With TASK, we obtain for cubic double perovskite strontium aluminum niobate (+3% strain applied along the [111] axis) a calculated direct gap Eg,dir of 3.821 eV. With GW (G0W0@r2SCAN), we obtain for ordered ZnSe₀.₁₂₅Te₀.₈₇₅ in P4̄2m a calculated direct gap Eg,dir of 2.398 eV. Calculations on BeZn₄Se₅ in I4̄ with HSE06 hybrid DFT yield a calculated direct gap Eg,dir of 2.875 eV. With HSE06+D3(BJ), we obtain for ZrSSe in P3m1 ((0001) plane strained biaxially by +2%) a calculated direct gap Eg,dir of 1.983 eV.